DFT results

formula; space group; case; functional; remark; result; experimental value
trigonal MoSeS; P-3m1; -1.5% axial strain in the [11-20] direction; GFN1-xTB (tight binding); doubtful: it relaxed to a cell whose proportions differ from the given one's by over 8%; "E_strain 1.770 meV per atom; uniaxial stress σ (positive in tension) -2.020 GPa"; -
SiO2; R32; -; rigid-ion Morse (force field); -; "C44 44.64 GPa; Poisson's ratio (Voigt–Reuss–Hill average) 0.338; longitudinal sound velocity vl (polycrystalline) 6.837 km s⁻¹; aggregate shear-wave velocity VS 3.379 km s⁻¹; Debye temperature from elastic constants 446.5 K"; "SiO2 (amorphous): transverse speed of sound = 3.75 km/s (approximate), Debye temperature = 495 K (from elastic constants, low-temperature limit); SiO2 (amorphous, fused quartz): longitudinal speed of sound = 5.96 km/s (isotropic glass); SiO2 (amorphous, vitreous): Poisson's ratio = 0.17 (298 K)"
hexagonal La2O3; -; +1% axial strain in the [0001] direction; HSE06@PBE; -; computed band gap 5.8 eV; unstrained La2O3 (P-3m1): band gap = 6.0 eV (indirect, approximate)
monoclinic In3Al3Sb3PAs2; Cm; at 2 gigapascals; mBJ; -; computed lowest direct band-gap energy E_dir 0.712 eV; -
trigonal Mg3SSeTe; P3m1; -; PET-OMat-S (machine-learned potential); -; "isotropic shear modulus μ (Hill approximation) 14.74 GPa; VRH Young's modulus 39.63 GPa; C11 66.36 GPa; C12 32.25 GPa; C13 27.13 GPa; C33 75.59 GPa"; -
monoclinic CoMnFeO4; C2/c; -; PBE+U; -; net spin moment 0.9 μB/atom; -
cubic Pb2TiSnO6; Fm-3m; +2% axial strain in the [110] direction; DFT (PBEsol); -; "E_strain 1.874 meV per atom; uniaxial stress σ (positive in tension) 2.872 GPa"; -
rhombohedral ordered PbZr0.5Hf0.5O3; R3m; -; r2SCAN meta-GGA; -; volume per atom 14 Å3/atom; -
monoclinic Ni3In2Bi2; C2/m; +1.5% (100) biaxial strain; DFT (PBEsol); -; "density of states within about 0.2 eV of the Fermi energy 0.529 states/eV per atom; E_strain 3.112 meV per atom; average in-plane normal stress (+ tensile, − compressive) 1.718 GPa"; -
trigonal Cr2NiO3; P-3m1; -; DFT (PBE); -; net spin moment 0.0 μB/atom; -
ScNb3; P2/m; -3% uniaxial strain along [100]; DFT (PBEsol); doubtful; E_strain 3.643 meV per atom; -
orthorhombic ordered Hf0.25Zr0.75O2; Pmm2; -; DFT (PBE); -; heat of formation -3.4 eV atom⁻¹; -
orthorhombic ordered Mg0.5Zn0.5O; Pmc21; +2% axial strain in the [100] direction; DFT (PBEsol); -; "longest O–X distance (X = first-shell neighbor) 1.987 angstrom; ⟨ε⊥⟩ -0.765 %"; -
rhombohedral Nb3VWC5; R3m; -; AM05; -; volume per atom 10 Å3/atom; -
orthorhombic ordered Ge0.5SiSn0.5C; Imm2; -; r2SCAN meta-GGA; -; volume per atom 15 Å3/atom; -
ZnAg3; Cmmm; -; revPBE; -; "density of states within about 0.2 eV of the Fermi energy 0.238 states/eV per atom; Fermi-surface average of vF 11.48 10⁵ m/s; isotropic shear modulus μ (Hill approximation) 25.10 GPa; VRH Young's modulus 68.09 GPa; Poisson's ratio (Voigt–Reuss–Hill average) 0.356; longitudinal sound velocity vl (polycrystalline) 3.517 km s⁻¹"; -